Simulation summary

Q: What does HSE06@PBE give for Mo2SeS3 (P3m1) (-0.8% biaxial strain in the (0001) plane)?
A: The calculated min. direct gap is 1.866 eV.

Q: What does HSE06@PBE give for trigonal Mg2Br3I (P3m1) (-1.5% strain applied along the [11-20] axis)?
A: The calculated min. direct gap is 3.890 eV.